1. ZnBe3SSe3 (R3m, rhombohedral): DFT (PBE) theoretical smallest direct gap 2.643 eV
2. wurtzite carborundum, (0001) plane strained biaxially by +1%: GW (G₀W₀@LDA) theoretical smallest direct gap 4.815 eV; vs measured: unstrained SiC (cubic, F-43m): smallest direct gap = 6.0 eV (300 K)
3. Ti2HfPb3O9 (P-3m1, trigonal): DFT (PBE) theoretical smallest direct gap 2.326 eV
4. ordered Sn0.1Si0.4Ge0.5 (I-4, tetragonal), +1.6% uniaxial deformation along [001], cell otherwise fixed: HSE06@PBE theoretical smallest direct gap 1.635 eV